Formula  Symmetry  System  Theory  Result
MgScIr4  F-43m, No. 216  -  r2SCAN  lattice constant a 7.336 Å; density 14.10 g/cm³; mean distance to the nearest neighbour 2.741 Å; shortest distance from Ir to its first shell of neighbours 2.590 Å; longest distance from Ir to its first shell of neighbours 2.597 Å
Ni3Cu7  C2/m, No. 12  +3% biaxial strain in the (010) plane  r2SCAN  lattice constant a 13.13 Å; lattice constant b 3.398 Å; lattice constant c 5.158 Å; density 9.154 g/cm³; mean distance to the nearest neighbour 2.480 Å; shortest distance from Ni to its first shell of neighbours 2.472 Å
Pt8Cu3AgGa4  Immm, No. 71  at 2.5 GPa  r2SCAN  lattice constant a 5.675 Å; lattice constant b 7.019 Å; lattice constant c 11.36 Å; density 15.70 g/cm³; mean distance to the nearest neighbour 2.632 Å; shortest distance from Cu to its first shell of neighbours 2.606 Å
TiMo2S8  P-3m1, No. 164  at 2 GPa  r2SCAN+D3(BJ)  lattice constant a 7.035 Å; lattice constant c 5.622 Å; density 3.420 g/cm³; mean distance to the nearest neighbour 2.183 Å; shortest distance from Ti to its first shell of neighbours 2.377 Å; longest distance from Ti to its first shell of neighbours 2.377 Å